DFT results

## RhH(CO)4* dissociation into RhH(CO)3* and CO* on Rh(111) with 6.0 preadsorbed NH per nm², lateral cell area: 1.01 nm²
optB88-vdW//rev-vdW-DF2 results
remark: the same calculation in rev-vdW-DF2 missed its lab check on clean surfaces' barriers; a bond is so stretched that an adsorbate may be little more than its pieces; the layer rearranges into a higher form than its reference, and a lower one may exist; an adsorbed state may be short-lived; it may split as it lands; no saddle, as the path falls straight to the products
E_max(proposed path) − E(adsorbed reactant): 0.01 eV